First-principles data

optB88-vdW run on hexagonal Ge3 Y5 in P63/mcm, yttrium-site zirconium (8-fold site), substituted fraction x = 1/20 finished: density of states within about 0.4 eV of the Fermi level = 0.675 states/eV per atom
DFT-LDA run on rhombohedral Al1 P1 S1 Zn1 in R3m, (11-20)-oriented surface, d_slab = 13.4 Å (remark: doubtful: it includes the strain energy of another functional's geometry) finished: surface energy = 0.85 J/m²
MACE-MPA-0 (machine-learned potential) run on tetragonal Nb8 Pd1 in I4/mmm finished: elastic constant C44 = 22.73 GPa, Poisson's ratio (Hill average) = 0.411, longitudinal speed of sound in a polycrystal = 5.032 km/s, transverse speed of sound in a polycrystal = 1.952 km/s, elastic Debye temperature = 252.0 K
WC run on trigonal As1 B3 P2 in P3m1, (11-20)-oriented surface, d_slab = 6.5 Å (remark: doubtful: it includes the strain energy of another functional's geometry) finished: surface energy = 1.95 J/m²
r2SCAN meta-GGA run on In1 Sn2, (001)-cut slab, thickness ≈ 7 Å (remark: doubtful) finished: density of states within about 0.2 eV of the Fermi level = 0.649 states/eV per atom
LC-ωPBE run on triclinic Br2 Cl1 Rb1 in P-1 (remark: doubtful: the step to a band edge, which was taken from another method's bands, may not hold here) finished: calculated widest gap near the Fermi level = 8.143 eV, calculated gap between filled and empty levels = 8.143 eV
PET-MAD-S 1.6+D3(BJ) (machine-learned potential) run on trigonal Cd1 Hg2 S4 Zn1 in P3m1, cadmium-site gallium, substituted fraction x = 1/4 finished: substitution energy = -0.06 eV
r2SCAN+rVV10 run on LiNbO3-type ZnSnO3 in R3c, Zr substituting for Sn, 1 in 8 (remark: doubtful: it includes the strain energy of another functional's geometry) finished: substitution energy = -5.22 eV
r2SCAN+SOC run on monoclinic As1 Ba2 Hg1 Sb1 in P21/m, (010)-oriented surface, d_slab = 9.4 Å finished: ionization potential = 3.89 eV
PET-OMat-S (machine-learned potential) run on Ti3Nb2Al2 in R-3m finished: lowest optical phonon at the zone centre (negative if imaginary) = 125.7 cm⁻¹
DFT (PBEsol) run on La2Sc2In2O in I4/mmm, neutral O vacancy, 35-atom cell, from the pure elements finished: formation energy = 6.48 eV
rVV10 run on B2 RhAl in Pm-3m finished: volume = 13.8 Å³ per atom
sX-LDA run on monoclinic Ga2 In1 P2 Sb1 in Cm, (010)-oriented surface, d_slab = 4.1 Å finished: electron affinity = 3.72 eV
r2SCAN meta-GGA run on orthorhombic C3 Ti5 V1 in Cmmm finished: density of states within about 0.4 eV of the Fermi level = 0.592 states/eV per atom
HSE06 hybrid DFT run on tetragonal Ca1 Sr2 in I4/mmm, (110)-oriented surface, d_slab = 11.6 Å (remark: doubtful: it includes the strain energy of another functional's geometry) finished: surface energy = 0.36 J/m²
r2SCAN+SOC run on cubic Co1 Hf1 Ir1 Sc1 in F-43m, (110)-oriented surface, d_slab = 4.5 Å finished: calculated band gap = 0.00 eV
DFT-LDA run on B2 RuAl in Pm-3m, Au substituting for Al, 1 in 16 finished: density of states within about 0.4 eV of the Fermi level = 0.770 states/eV per atom
r2SCAN meta-GGA run on rhombohedral Al3 Ca2 Rh1 in R-3m finished: lattice constant a = 5.509 Å, lattice constant c = 13.41 Å
vdW-DF run on tetragonal Al1 Pd8 in I4/mmm, (001)-oriented surface, d_slab = 3.9 Å finished: calculated band gap = 0.00 eV
PBEsol+DMFT run on tetragonal Hf3 Ir2 Mn1 in P4/mmm, (110)-oriented surface, d_slab = 6.9 Å finished: largest lasting moment of a d shell in the paramagnet = 3.291 μB, largest instantaneous moment of a d shell = 3.486 μB
r2SCAN meta-GGA run on Ga6AlSb7 in P1, Zn substituting for Ga (site 5 of 6), 1 in 12 (remark: doubtful: it includes the strain energy of another functional's geometry) finished: substitution energy = 0.39 eV
r2SCAN+rVV10 run on orthorhombic Te1 Ti1 in Pnma, (001)-oriented surface, d_slab = 10.0 Å (remark: doubtful: it includes the strain energy of another functional's geometry) finished: surface energy = 1.07 J/m²
PET-OMAD-S (machine-learned potential) run on triclinic H1 Li2 P1 S4 in P1 finished: elastic Debye temperature = 299.9 K
r2SCAN+SOC run on cubic Ir1 Ti3 in Fm-3m, (110)-oriented surface, d_slab = 6.6 Å finished: density of states within about 0.2 eV of the Fermi level = 1.421 states/eV per atom
BEEF-vdW run on rhombohedral Hf1 K1 Te2 in R3m finished: volume = 32.1 Å³ per atom
vdW-DF2 run on cubic Al2 Cu1 Ni1 in Fm-3m finished: density of states within about 0.2 eV of the Fermi level = 0.218 states/eV per atom, mean Fermi velocity = 10.85 10⁵ m/s
optB88-vdW run on Sn2Ge9Si in P3m1, In substituting for Ge (site 7 of 9), 1 in 36 (remark: doubtful: it includes the strain energy of another functional's geometry) finished: substitution energy = 0.58 eV
SevenNet-0 (machine-learned potential) run on InGa3PAs3 in Pmm2, neutral As-on-In antisite, 32-atom cell, from the pure elements finished: formation energy = 0.93 eV
DFT (PBEsol) run on tetragonal Ni1 Rh5 in P4/mmm, (110)-oriented surface, d_slab = 3.8 Å finished: surface energy = 2.79 J/m²
LAK run on monoclinic Al1 As1 Ge1 Sr2 in P21/m, (100)-oriented surface, d_slab = 14.6 Å finished: electron affinity = 2.94 eV
PET-OMAD-S (machine-learned potential) run on rhombohedral Nb4 Ru1 in R-3m finished: bulk modulus = 188 GPa
vdW-DF3-opt1 run on In1 P1, indium-site beryllium, substituted fraction x = 1/16 (remark: doubtful) finished: substitution energy = 0.44 eV